Calculated properties

Cs2InGaF6 (Fm-3m, #225)
functional: DFT (r2SCAN)
bulk modulus B0: 41 GPa

Ac2Mo3S12 (C2/c, #15)
functional: DFT (r2SCAN)
bulk modulus B0: 27 GPa

PdV2O6 (P-1, #2)
functional: r2SCAN+U+rVV10
bulk modulus B0: 115 GPa

Rh5Al3 (Cmmm, #65)
functional: DFT (r2SCAN)
bulk modulus B0: 222 GPa

Au3TaSe4 (P-43m)
functional: r2SCAN+rVV10
bulk modulus B0: 35 GPa

CaFe2O4-type SrY2O4
functional: DFT (r2SCAN)
bulk modulus B0: 121 GPa

PdTi8As4Te8 (P3m1, #156)
functional: DFT (r2SCAN)
bulk modulus B0: 53 GPa

Y2HfO5 (Cmcm, #63)
functional: DFT (r2SCAN)
bulk modulus B0: 153 GPa

Gd3GaO6 (Cmc21)
functional: DFT (r2SCAN)
bulk modulus B0: 145 GPa

spinel-type Li2MoO4
functional: r2SCAN+U
bulk modulus B0: 73 GPa

BaTh3RuS3 (P4/mmm, #123)
functional: r2SCAN+rVV10
bulk modulus B0: 84 GPa

Fe14Si4Te5 (Cmmm)
functional: DFT (r2SCAN)
bulk modulus B0: 77 GPa

KTi3C2O2 (R-3m, #166)
functional: DFT (r2SCAN)
bulk modulus B0: 181 GPa

Ti7Al13 (Pmmm)
functional: DFT (r2SCAN)
bulk modulus B0: 115 GPa

Se5S (C2, #5)
functional: r2SCAN+rVV10
bulk modulus B0: 20 GPa

Li6MnO4 (P42/nmc, #137)
functional: r2SCAN+U
bulk modulus B0: 90 GPa